Simulation summary

crystal & system & method & remark & result \\
\hline
m-HfO2(-111) (bare, then O exchanged for 2 Br, 5.3/nm²) & recoil ejection of HfBr2 from the surface, HfBr2 kicked as a whole normal to and out of the surface, 3 Hf-Br and 1 Hf-O bonds to the surface, Hf lying 2.07 Å below the top atom, 1.31 nm² lateral cell, 0 K & r²SCAN molecular dynamics & not checked against measurements; it probably comes clear as an ion, and the cost of making it neutral is counted; may be off, as the trajectory didn't conserve energy well; the threshold for a recoil of one of its atoms alone could be quite different & Eth for ejection of Hf as HfBr3O 11.9 eV \\
Si(110), with one H on each top Si atom, then modified (added HCl: 0.8 per nm²) & recoil ejection of H from the surface, kick along the outward normal to the H atom, which has 1 H-Si bond to the surface and is outermost, 1.25 nm² cell at 0 K & r²SCAN molecular dynamics & this method missed its lab check on differences between elements' cohesive energies & minimum recoil energy for ejection 3.77 eV; ratio of threshold recoil energy to frozen-atom removal energy 1.03 \\